compound; symmetry; theory; remark; mean electron mass [m_e]
Au3KNa2P2; #166; r²SCAN+SOC; doubtful; 0.16
BiCs2LaTe4; #10; DFT (PBEsol); doubtful; 0.26
CaO4Os; #88; r2SCAN meta-GGA; -; 2.13
CaO8Sc4Sr; #216; AM05; -; 0.87
BeCuAgSnTe4; I-4; r2SCAN meta-GGA; doubtful: the gap is so narrow that the bands may be inverted; 0.19
β-BaHfO8P2; -; LDA+U; -; 0.69
AlGaNa2Se4; #82; DFT (PBEsol); -; 0.21
BaAl2Se2Te2; Cccm; rev-vdW-DF2; -; 0.43